First-principles data

Task: estimate the r²SCAN result for CdHg2Zn2Te5 [I-4m2].
Answer: electron effective mass m* 0.05 m₀

Task: estimate the GGA-PBEsol result for Cs2AuCl [R-3m].
Answer: electron effective mass m* 0.44 m₀

Task: estimate the MGGAC result for Al5P2AsSb2 [R3m].
Answer: electron effective mass m* 0.36 m₀

Task: estimate the rev-vdW-DF2 result for GaAl3P2Sb2 [P-4m2].
Answer: electron effective mass m* 0.13 m₀

Q: What does GGA-PBEsol give for K2SrCd2S4 [C2/m]?
A: The electron effective mass m* is 0.27 m₀.

Task: estimate the mBJ result for CaPbTi2O6 [Pmm2] (remark: doubtful).
Answer: electron effective mass m* 1.20 m₀

Q: What does r²SCAN give for LiAgAl2Te4 [I-4]?
A: The electron effective mass m* is 0.21 m₀.

Task: estimate the SG4 result for Al5As2P3 [R3m].
Answer: electron effective mass m* 0.31 m₀